Simulation summary

Crystal; Symmetry; Functional; B0 [GPa]
Cs5P2I; I4/mcm; r2SCAN+rVV10; 13
Ni8Sn7GeB16O48; R-3; r2SCAN+U; 177